Simulation summary

## amorphous HfO2 with a surface OH density of 6.7 nm⁻², surface O atom (bonded to H and Hf, and to Al of the adsorbate; donating an H bond to O; 0.2 Å below the adsorbate-free surface's top heavy atom) beside the adsorbed product of the step O-AlMe2* + H2O → O-AlMe(OH)* + CH4 (earlier: AlMe3 monomer binds at O-H and loses Me as CH4), coverage 0.84 per nm²
PBEsol ΔSCF on r²SCAN+rVV10 geometries results
remark: its lab check passed, but had no case like this; one small patch, and a learned potential made the glass; the product may have lower forms
O 1s binding energy (referenced to the vacuum level of the adsorbate-free surface, calibrated to one measured line): 536.27 eV
E_B(O 1s) − E_B(substrate O 1s): 1.76 eV

## amorphous Al2O3 with a surface OH density of 7.2 nm⁻², O atom (bonded to C and Hf, and to Al of the surface) of intact adsorbed Hf(OEt)4, coverage 0.45 per nm²
PBEsol ΔSCF on r²SCAN+rVV10 geometries results
remark: its lab check passed, but had no case like this; one small patch, and a learned potential made the glass; the surface is metastable, as it has a lower form; a bond of the surface opens
O 1s binding energy (referenced to the vacuum level of the adsorbate-free surface, calibrated to one measured line): 536.27 eV
E_B(O 1s) − E_B(substrate O 1s): 0.23 eV

## (101) face of alpha-cristobalite SiO2 carrying 4.9 hydroxyls per square nanometre as single silanols, surface O atom (bonded to Si, and to Mn of the adsorbate; 0.4 Å below the adsorbate-free surface's top heavy atom) beside the adsorbed product of the step O-Mn(EtCp)* + H2O → O-Mn(OH)* + EtCpH (earlier: Mn(EtCp)2 binds at O-H and loses EtCp as EtCpH), coverage 0.61 per nm²
PBEsol ΔSCF on r²SCAN+rVV10 geometries results
remark: its lab check passed, but had no case like this; the product may have lower forms
O 1s binding energy (referenced to the vacuum level of the adsorbate-free surface, calibrated to one measured line): 536.66 eV
E_B(O 1s) − E_B(substrate O 1s): -1.28 eV

## hydroxylated β-Ga2O3(010) surface with 5.8 terminal and 5.8 bridging OH groups per nm², surface O atom (bonded to 2 Ga, and to Al of the adsorbate; 1.8 Å below the adsorbate-free surface's top heavy atom) beside the adsorbed product of the step O-H* + AlMe3 → O-AlMe2* + CH4, coverage 0.73 per nm²
HSE06 ΔSCF on r²SCAN+rVV10 geometries results
remark: its lab check passed, but had no case like this; the product may have lower forms
O 1s binding energy (referenced to the vacuum level of the adsorbate-free surface, calibrated to one measured line): 535.36 eV
E_B(O 1s) − E_B(substrate O 1s): -0.39 eV

## bare bixbyite In2O3(111), O atom (bonded to C, and to In of the surface; accepting an H bond from O) of intact adsorbed acetylacetone (enol), coverage 0.56 per nm²
PBEsol ΔSCF on r²SCAN+rVV10 geometries results
remark: at best metastable, as a reacted form is lower
O 1s binding energy (referenced to the vacuum level of the adsorbate-free surface, calibrated to one measured line): 536.32 eV
E_B(O 1s) − E_B(substrate O 1s): 1.21 eV

## Ge(100)-(2×1), with one OH and one H on each dimer, and every OH on the same side of the row, surface O atom (bonded to Ge, and to Al of the adsorbate; level with the adsorbate-free surface's top heavy atom) beside the adsorbed product of the step O-H* + AlMe3 → O-AlMe2* + CH4, coverage 0.78 per nm²
r²SCAN ΔSCF on r²SCAN+rVV10 geometries results
remark: its lab check passed, but had no case like this; the product may have lower forms
O 1s binding energy (referenced to the vacuum level of the adsorbate-free surface, calibrated to one measured line): 534.31 eV

## surface-hydroxylated anatase TiO2(001) (4.7 OH_t/nm²), surface O atom (bonded to O and 2 Ti; 1.5 Å below the adsorbate-free surface's top heavy atom) beside reacted XeF2 (split into Xe (with no bond to the surface) and 2 × F (on Ti)), coverage 0.78 per nm²
r²SCAN ΔSCF on r²SCAN+rVV10 geometries results
remark: its lab check passed, but had no case like this; the real surface's full reconstruction is left out; other products may be lower
O 1s binding energy (referenced to the vacuum level of the adsorbate-free surface, calibrated to one measured line): 538.01 eV
E_B(O 1s) − E_B(substrate O 1s): 2.36 eV
O 1s initial-state shift vs. the substrate line: 1.80 eV
O 1s final-state shift vs. the substrate line: 0.56 eV

## amorphous InGaZnO4 with a surface OH density of 6.9 nm⁻², surface O atom (bonded to 2 Zn, and to Zr of the adsorbate; 0.3 Å below the adsorbate-free surface's top heavy atom) beside the adsorbed product of the step O-H* + O-ZrCl3* → (O)2ZrCl2* + HCl (earlier: ZrCl4 binds at O-H and loses Cl as HCl), coverage 0.86 per nm²
HSE06 ΔSCF on r²SCAN+rVV10 geometries results
remark: its lab check passed, but had no case like this; one small patch, and a learned potential made the glass; the surface is metastable, as it has a lower form; the product may have lower forms
O 1s binding energy (referenced to the vacuum level of the adsorbate-free surface, calibrated to one measured line): 534.67 eV
E_B(O 1s) − E_B(substrate O 1s): 0.13 eV

## bare Pd(111) surface, O atom (in OH; bonded to H, and to Pd of the surface; accepting an H bond from O) of reacted H2O2 (split into 2 × OH (on Pd)), coverage 0.95 per nm²
PBEsol ΔSCF on r²SCAN+rVV10 geometries results
remark: other products may be lower
O 1s binding energy (referenced to the Fermi level, calibrated to one measured line): 529.61 eV

## adsorbate-free hexagonal La2O3(0001), surface O atom (bonded to 4 La; 0.8 Å below the adsorbate-free surface's top heavy atom) beside intact adsorbed acetic acid, coverage 0.83 per nm²
HSE06 ΔSCF on r²SCAN+rVV10 geometries results
remark: its lab check passed, but had no case like this; at best metastable, as a reacted form is lower; a little less sure, as it converged slowly
O 1s binding energy (referenced to the vacuum level of the adsorbate-free surface, calibrated to one measured line): 533.01 eV

## (111) surface of iridium with 25% of its fcc hollows occupied by oxygen in a 2×2 superstructure, surface O atom (bonded to Ir, and to Nb of the adsorbate; 0.9 Å above the adsorbate-free surface's top heavy atom) beside reacted NbCl5 (split into Cl4Nb (on Ir and O) and Cl (on Ir)), coverage 0.98 per nm²
r²SCAN ΔSCF on r²SCAN+rVV10 geometries results
remark: its lab check passed, but had no case like this; other products may be lower
O 1s binding energy (referenced to the Fermi level, calibrated to one measured line): 529.85 eV

## bare Al(111) surface, O atom (in C4O4W; bonded to C; one of 4 alike) of the adsorbed product of the step W(CO)5* → W(CO)4* + CO* (earlier: W(CO)6 dissociates at its bond to CO), coverage 0.91 per nm²
r²SCAN ΔSCF on r²SCAN+rVV10 geometries results
remark: its lab check passed, but had no case like this; the product may have lower forms; a charge-transfer final state, so the main line may lie higher
O 1s binding energy (referenced to the Fermi level, calibrated to one measured line): 532.31 eV

## Ru(0001)-(2×2) with 0.25 ML of O in hcp sites, surface O atom (bonded to 3 Ru, and to W of the adsorbate; level with the adsorbate-free surface's top heavy atom) beside intact adsorbed WOCl4, coverage 0.99 per nm²
r²SCAN ΔSCF on r²SCAN+rVV10 geometries results
remark: its lab check passed, but had no case like this; at best metastable, as a reacted form is lower
O 1s binding energy (referenced to the Fermi level, calibrated to one measured line): 531.04 eV

## a-Al2O3 between two TaN(001) contacts, O atom (bonded to 1 Al at 1.71 Å and 1 Ta at 1.90 Å with an angle of 139°; 2.0 Å into the amorphous Al2O3 from the electrode's outer plane) in a stack
LAK ΔSCF on r²SCAN geometries results
remark: atoms' shifts narrowly missed their lab check; one small model of the interface; the stack has a lower, rebuilt form; the oxide's binding energies are probably too high
O 1s BE (vs. E_F, calibrated to one measured line): 530.95 eV

## a-HfO2 between two TiN(001) contacts, O atom (bonded to 2 Hf at 2.03 to 2.17 Å and 1 Ti at 2.15 Å; bonded to the added Ti; 4.3 Å into the amorphous HfO2 from the electrode's outer plane) at Ti on Hf's site (2.1 Å into the amorphous HfO2 from the electrode's outer plane) in a stack
PBEsol ΔSCF on r²SCAN geometries results
remark: atoms' shifts narrowly missed their lab check; one small model of the interface; the stack has a lower, rebuilt form; the oxide's binding energies are probably too high
O 1s BE (vs. E_F, calibrated to one measured line): 531.09 eV

## Ti3AlC(001)/monoclinic HfO2(001)/Ti3AlC(001), O atom (bonded to 2 Hf at 2.01 to 2.02 Å and 1 Ti at 2.13 Å; 2.9 Å from the defect's centre; 2.1 Å into the monoclinic HfO2(001) from the electrode's outer plane) at interstitial C (0.5 Å outside the electrode's outer plane) in a stack
LAK ΔSCF on r²SCAN geometries results
remark: atoms' shifts narrowly missed their lab check; one small model of the interface; the stack's own moments are left out; the oxide's binding energies are probably too high
O 1s BE (vs. E_F, calibrated to one measured line): 530.73 eV